transition-state theory on optB88-vdW//r²SCAN+rVV10 run on amorphous SiO2 with 4.1 OH per nm², pentanenitrile adsorbed, 1.45 nm² cell, gas at 10 Pa (remark: not checked against measurements; one patch of a glass that a learned potential made; the slab has a lower form) finished: log10 of the equilibrium fractional coverage by the intact molecule, ignoring reactions (250 °C) = -0.8
PBEsol (partly with r²SCAN force constants) + T-matrix and Boltzmann transport run on 3C-SiC (F-43m), N on C's site, charge +1, no free-carrier scattering, 1e20 defects/cm³ (remark: the same calculation in r2SCAN missed its lab check on dopants that give free carriers; the defect's scattering is probably a little low; the change in the bonds probably reaches beyond the atoms calculated) finished: lattice thermal conductivity at 300 K (with only the defect's force-constant change) = 465 W/(m K)
DFT-PBEsol run on Hf₀.₅Zr₀.₅O₂, tetragonal, S.G. P42/nmc, 37.5% of cation sites occupied by Ti, zero pressure, one Ti₁₂Hf₁₀Zr₁₀O₆₄ SQS (remark: not checked against measurements; the tetragonal cell is distorted, and is tetragonal only on average) finished: shortest edge of the pseudocubic cell = 4.943 Å, middle edge of the pseudocubic cell = 4.997 Å, longest edge of the pseudocubic cell = 5.234 Å
HSE06 on r²SCAN geometries run on a-GaZnO (Ga:Zn = 1:1), hydroxyl's O at interstitial H (charge +1) (remark: such values missed their lab check; a learned potential made the glass; some sites include a lasting rearrangement of the glass) finished: size of the quadrupole coupling C_Q of ¹⁷O (mean over 7 sites) = 5.80 MHz, size of the quadrupole coupling C_Q of ¹⁷O (lowest of 7 sites) = 4.31 MHz, size of the quadrupole coupling C_Q of ¹⁷O (highest of 7 sites) = 7.39 MHz, scatter (1σ) of the size of the quadrupole coupling C_Q of ¹⁷O (over 7 sites) = 1.07 MHz
CCSD(T)//ωB97X-D3(BJ) run on gas-phase dissociative ionization e⁻ + PMe2 → PMe⁺ + CH3 + 2 e⁻ (remark: not checked against measurements) finished: thermochemical threshold energy at 0 K = 11.72 eV
transition-state theory with Eckart tunneling on PBE0-D3(BJ)//ωB97X-D3(BJ) run on the gas-phase protolysis Ga(CH3)3 + HCl → Ga(CH3)2Cl + CH4 (remark: the same calculation in ωB97M-V missed its lab check on rates) finished: log10 of the rate constant in cm³ molecule⁻¹ s⁻¹ (100 °C, high-pressure limit) = -13.9, log10 of the rate constant in cm³ molecule⁻¹ s⁻¹ (200 °C, high-pressure limit) = -13.6, log10 of the rate constant in cm³ molecule⁻¹ s⁻¹ (300 °C, high-pressure limit) = -13.5, log10 of the rate constant in cm³ molecule⁻¹ s⁻¹ (400 °C, high-pressure limit) = -13.3
HISS run on m-HfO₂, Si on the Hf site, spin-polarized, total moment 1 μB at charge state +1 and 0 μB at charge state 0 (remark: such barriers missed their lab check, and real ones can be far lower) finished: classical capture barrier from the configuration-coordinate curves (electron capture at charge +1) = 1.70 eV
dielectric-dependent range-separated hybrid r²SCAN run on an adatom of Al on free-standing monolayer 1T-HfSe2 finished: most stable charge with Fermi level in mid gap = 1 e, highest stable charge = 2 e, lowest stable charge = 0.00 e
RPBE on rescaled PBEsol geometries run on Ru (#194), step along [0001] on the (10-10) surface, single-height step modelled by the stepped (61̄5̄0) surface without reconstruction, terraces 14.8 Å across ending in two closely spaced planes, edge termination most favoured by PBEsol, whose most undercoordinated atom is 7-coordinate Ru (remark: the same calculation in r2SCAN+rVV10 missed its lab check) finished: step formation energy per period = 914 meV, step formation energy per length = 212.7 meV/Å
r²SCAN on HSE06 geometries run on zincite (ZnO), Sn–vacancy complex (Sn_Zn–v_Zn), charge +1, spin 1/2, about C1 symmetry, nucleus: O with 4 Zn at 1.95 to 1.99 Å, 3.02 Å from the atom with the most spin finished: quadrupole coupling eQVzz/h of ¹⁷O = -0.68 MHz, net spin on the atom (in its Voronoi cell) = 0.044 electrons
r²SCAN + Boltzmann transport run on Pnma Rh2Si(010) with one adsorbed F atom per cell, surface unit cell of area 80 Å² (remark: this method missed its lab check on pure metals; a wider cell would probably scatter more) finished: diffuseness 1 - p of electron scattering (share of drift momentum lost, 0 if specular) = 0.646, added resistivity times thickness per surface of a thick film (averaged over current directions) = 15.18 μΩ cm nm, added resistivity times thickness per surface of a thick film (current along [100]) = 20.35 μΩ cm nm, added resistivity times thickness per surface of a thick film (current along [001]) = 10.02 μΩ cm nm, diffuse-scattering cross-section per defect = 16.4 Å², rise in resistivity times thickness over the clean surface's, scaled to one defect per nm² = 3.86 μΩ cm nm
r²SCAN+rVV10//rev-vdW-DF2 run on TiF₃ adsorbed on the silicon-terminated (021) face of the C49 polymorph of TiSi₂ (a axis shortest, b axis longest) (remark: the same calculation in rev-vdW-DF2 missed its lab check on binding energies; the surface itself rearranges) finished: harmonic free energy of adsorption at 10 Pa (200 °C) = -1.16 eV, harmonic free energy of adsorption at 10 Pa (300 °C) = -0.87 eV, harmonic free energy of adsorption at 10 Pa (400 °C) = -0.59 eV
rev-vdW-DF2 run on ligand-elimination step Mo(CH₂CHCHCH₂)* + O* → Mo* + CH₂CHCH(CH₂)O* on Mo(110) (remark: this method puts whole depositions too far uphill) finished: reaction energy (each species adsorbed separately) = 1.95 eV
DFT (r2SCAN) run on amorphous In-Ga-Zn oxide (In:Ga:Zn = 2:1:1), In atom (bonded to 5 O; 3.15 Å from the defect) at interstitial H (charge -1; as H on metal; nearest metals Ga at 1.5 Å, In at 2.3 Å, In at 2.9 Å, In at 3.1 Å and In at 3.3 Å) (remark: such values missed their lab check, which had only other elements; a learned potential made the glass; usually not the lowest form at this charge; includes a lasting rearrangement of the glass) finished: quadrupole coupling C_Q of ¹¹⁵In = -361 MHz, field-gradient asymmetry η = 0.74
PBE0-D3(BJ)//ωB97X-D3(BJ) run on gas-phase dissociative ionization e⁻ + PEt2 → PEt + C2H5⁺ + 2 e⁻ (remark: not checked against measurements) finished: thermochemical threshold energy at 0 K = 10.91 eV
HSE06 at r²SCAN's lattice run on diamond cubic Si (Fd-3m), Au on Si's site next to B on Si's site, charge 0, Cs but nearly C3v symmetry, local vibrational mode: the highest of 2 (remark: the ground state's spin is unsure; another spin is lower in r2SCAN) finished: harmonic wavenumber (64-site cell, one k-point) = 672 cm-1
DFT-PBEsol run on rutile TiO2, (001) film strained 50% of the way to the lattice of RuO2, space group P42/mnm, the ideal rutile cell's axes a ≤ b (remark: the same calculation in r2SCAN+rVV10 missed its lab check; r2SCAN+rVV10 missed a lab check of how strain shifts anatase's soft mode; undoped rutile TiO2 comes out much too soft) finished: soft-mode frequency along a = 116 cm-1, soft-mode frequency along b = 116 cm-1, soft-mode frequency along c = 93 cm-1, soft-mode share of the ionic permittivity along a = 0.98, soft-mode share of the ionic permittivity along b = 0.98, soft-mode share of the ionic permittivity along c = 1
rev-vdW-DF2 run on surface reaction CO₂_ads → CO_ads + O_ads on RhAl(110), Al/Rh termination finished: O-C distance in the transition state (breaking bond) = 1.81 Å, magnitude of the transition state's imaginary frequency (rigid slab) = 336 cm-1, net Bader charge on the adsorbate in the transition state = -1.22 e, zero-point correction to the forward barrier = -0.04 eV
HSE06 ΔSCF on r²SCAN+rVV10 geometries run on clean a-InGaZnO₄ slab, surface Zn atom (bonded to 3 O, and to Cl of the adsorbate; 1.7 Å below the adsorbate-free surface's top heavy atom) beside intact adsorbed HfCl4, at a coverage of 0.86/nm² (remark: its lab check passed, but had no case like this; one small patch, and a learned potential made the glass; its calibration, in a metal, may not carry over) finished: core-level Zn 2p3/2 binding energy (from the vacuum level of the adsorbate-free surface, calibrated to one measured line) = 1027.90 eV
ωB97M-V without VV10//ωB97X-D3(BJ) run on gaseous RuI2(CO)2, name: dicarbonyldiiodoruthenium (remark: not checked against measurements) finished: mean static electronic polarizability = 22.0 Å³
BEEF-vdW on rescaled rev-vdW-DF2 geometries run on Ni in place of one Sc atom 2.6 Å below the Al/Sc-terminated Al3Sc(111) surface (remark: the same calculation in rev-vdW-DF2 missed its lab check on pure metals) finished: substitution energy (Ni taken from ferromagnetic solid Ni, Sc returned to solid Sc) = 1.41 eV, segregation energy (from the like site 4.9 Å deep, negative if this site is favored) = -0.45 eV
transition-state theory on r²SCAN+rVV10 (no better than guessing on published processes) run on clean Cu(111) surface versus an a-HfO₂ surface with 6.7 OH groups per nm², initial uptake of methoxo(methyl)bis(methylcyclopentadienyl)hafnium after the inhibitor butanethiol (100 Pa; a full layer wherever it stays), gas-phase precursor at a pressure of 10 Pa (remark: this method missed its lab check on sticking probabilities; first steps on ideal surfaces, not a film's selectivity; one patch of a glass that a learned potential made; the limits are for a further step that takes 1 s or no time; this approach missed its lab check on selectivity; uptake on Cu(111) is rough; uptake on HfO2 is rough) finished: lower limit of log10 of the uptake rate on Cu(111) over that on HfO2 (150 °C) = -30.8, lower limit of log10 of the uptake rate on Cu(111) over that on HfO2 (250 °C) = -26.9, upper limit of log10 of the uptake rate on Cu(111) over that on HfO2 (150 °C) = -13.6, upper limit of log10 of the uptake rate on Cu(111) over that on HfO2 (250 °C) = -10.8
rev-vdW-DF2 run on adsorbed CH₃NC(CH₃)NCH₂ on Al/Ni-terminated NiAl(110) (remark: this method missed its lab check on binding energies) finished: harmonic free energy of adsorption at 10 Pa (200 °C) = -0.90 eV, harmonic free energy of adsorption at 10 Pa (300 °C) = -0.60 eV, harmonic free energy of adsorption at 10 Pa (400 °C) = -0.30 eV
LAK run on CaZn₂Al₂ (#139) (remark: not checked against measurements) finished: Fermi surface area summed over both spins = 26.0 Å⁻², mean Fermi velocity = 9.93 ×10⁵ m/s, density of states at the Fermi level = 0.327 states/(eV atom)